Calculated properties

Task: estimate the r²SCAN+rVV10 result for La8PtAs3Te4 in R-3m.
Answer: formation energy -1.79 eV per atom

Task: estimate the r2SCAN meta-GGA result for ordered Hf0.5Ti2.5N2 in C2/m.
Answer: formation energy -1.60 eV per atom

Task: estimate the r2SCAN meta-GGA result for MgPd9Ga2 in P4/mmm.
Answer: formation energy -0.45 eV per atom

Task: estimate the r²SCAN+rVV10 result for Cs2MnRhS4 in C2/c.
Answer: formation energy -0.96 eV per atom